First-principles data

Ga2AlPAs2 (space group I-4m2) was studied in DFT-PBE, where its volume equals 22.7 Å³ per atom.
ordered Sn₀.₅Ge₀.₅O₂ (space group Cmmm) was studied in WC, where its calculated band gap equals 0.92 eV.